First-principles data

r²SCANh run on cesium rubidium palladium selenide CsRbPdSe₂ (space group C2/m, monoclinic), C2/m-type order, 71% pairs of dissimilar atoms finished: calculated band gap Eg = 1.8 eV